Crystal; Symmetry; Method; Remark; Specific surface energy [J/m2]
rhombohedral Li3Ga5N6(10-10) slab; #160; r²SCAN; may be polar; 1.61
orthorhombic PtAg2(010) slab; #71; r2SCAN+rVV10; -; 1.48